Simulation summary

revPBE+D3 run on Ti₁₀SrBa₉O₃₀ in P4 (remark: of the electrons alone, at long wavelengths) finished: index of refraction = 2.45, double refraction = 0.158